Simulation summary

Rb2AgCrCl6 [Fm-3m, cubic] | r2SCAN+U+rVV10 | unsigned quadrupole coupling constant (QCC) of Cl 28.4 MHz | highest pure quadrupole resonance frequency of chlorine 14.2 MHz
RbLiPaTe4 [P21/m] | r2SCAN+rVV10 | unsigned quadrupole coupling constant (QCC) of Li 0.087 MHz | highest pure quadrupole resonance frequency of lithium 0.049 MHz
KCuHg2Cl8 [P-1, triclinic] | r2SCAN+rVV10 | unsigned quadrupole coupling constant (QCC) of Cu 89.4 MHz | highest pure quadrupole resonance frequency of copper 44.7 MHz
Ba2N [P-3m1] | r2SCAN+rVV10 | unsigned quadrupole coupling constant (QCC) of N 0.178 MHz | highest pure quadrupole resonance frequency of nitrogen 0.133 MHz
ThCu2P2 [P-3m1, trigonal] | DFT-r2SCAN | unsigned quadrupole coupling constant (QCC) of Cu 8.26 MHz | highest pure quadrupole resonance frequency of copper 4.13 MHz | Vzz at the P nucleus 0.061 ×10²¹ V/m² | asymmetry parameter η of the P EFG tensor 0.00
CaBi2F12 [P-1] | r2SCAN+rVV10 | unsigned quadrupole coupling constant (QCC) of Bi 113 MHz | highest pure quadrupole resonance frequency of bismuth 18.8 MHz
RbNaAgBi [P21/m] | r2SCAN+rVV10 | unsigned quadrupole coupling constant (QCC) of Bi 239 MHz | highest pure quadrupole resonance frequency of bismuth 37.8 MHz
CsAsOF4 [P2_1/c, monoclinic] | DFT-r2SCAN | unsigned quadrupole coupling constant (QCC) of As 44.5 MHz | highest pure quadrupole resonance frequency of arsenic 22.8 MHz | Vzz at the O nucleus -13.2 ×10²¹ V/m² | asymmetry parameter η of the O EFG tensor 0.92 | unsigned quadrupole coupling constant (QCC) of O 8.15 MHz | highest pure quadrupole resonance frequency of oxygen 2.18 MHz
Au8In2Sb [C2/m] | DFT-r2SCAN | unsigned quadrupole coupling constant (QCC) of Sb 205 MHz | highest pure quadrupole resonance frequency of antimony 58.8 MHz
AlCrS3 [Pnma, orthorhombic] | DFT-r2SCAN | unsigned quadrupole coupling constant (QCC) of Cr 3.08 MHz | highest pure quadrupole resonance frequency of chromium 1.66 MHz
Y8Ni2Pd [C2/m, monoclinic] | DFT-r2SCAN | unsigned quadrupole coupling constant (QCC) of Pd 32.9 MHz | highest pure quadrupole resonance frequency of palladium 9.06 MHz
antiperovskite Mn3IrN | DFT-r2SCAN | unsigned quadrupole coupling constant (QCC) of N 0.061 MHz | highest pure quadrupole resonance frequency of nitrogen 0.046 MHz